Computed values

[LDA] SnZnSe₂ [No. 99] (remark: doubtful: it includes the strain energy of another functional's geometry): formation energy = -0.2 eV/atom
[r2SCAN] WCr₂B₃ [No. 63] (remark: doubtful: it includes the strain energy of another functional's geometry): formation energy = -0.4 eV/atom
[PET-OMat-S (machine-learned potential)] HgAsNI₂ [No. 38] (remark: doubtful: it includes the strain energy of another functional's geometry): formation energy = 0.3 eV/atom
[MACE-MPA-0 (machine-learned potential)] ScTaCO [No. 187]: formation energy = -1.6 eV/atom
[vdW-DF-cx] HfVO₄ [No. 115] (remark: doubtful: it includes the strain energy of another functional's geometry): formation energy = -3.0 eV/atom
[r2SCAN] Ba₂ScNbO₆ [No. 123] (remark: doubtful: it includes the strain energy of another functional's geometry): formation energy = -3.4 eV/atom
[PET-OMat-S (machine-learned potential)] Y₅InN₆ [No. 12]: formation energy = -1.4 eV/atom
[SevenNet-0 (machine-learned potential)] Mn2FePt [P4/mmm]: formation energy = -0.1 eV/atom
[PBE] SnReS₃Te [No. 156] (remark: doubtful: it includes the strain energy of another functional's geometry): formation energy = -0.1 eV/atom
[PET-MAD-S 1.6 (machine-learned potential)] In₂Ga₂N₃Sb [No. 6]: formation energy = -0.1 eV/atom
[SCAN] PtPbSeTe [No. 123] (remark: doubtful: it includes the strain energy of another functional's geometry): formation energy = -0.1 eV/atom
[SCAN] InVAs₂I₂ [No. 8] (remark: doubtful: it includes the strain energy of another functional's geometry): formation energy = -0.3 eV/atom
[MACE-MPA-0 (machine-learned potential)] TaNbC₂ [No. 25]: formation energy = -0.2 eV/atom
[r2SCAN] NiCuAl₃ [No. 156] (remark: doubtful: it includes the strain energy of another functional's geometry): formation energy = -0.5 eV/atom
[PBE] C15 SrIr₂: formation energy = -0.3 eV/atom
[PET-OMat-S (machine-learned potential)] GaAl2P3 [P-3m1]: formation energy = -0.2 eV/atom